Calculated properties

missing arsenic atom near the interface of Al0.25Ga0.75As coherently grown on GaAs(001), 3.5 Å into the GaAs from interface 1, at a site bonded to 4 Ga; HSE06 hybrid DFT (remark: one site in one model; one charge is only metastable; this method missed its lab check); +2/+1 trap level above the Al0.25Ga0.75As valence band edge: -0.09 eV; trap depth below the Al0.25Ga0.75As conduction band edge, +2/+1 transition: 1.67 eV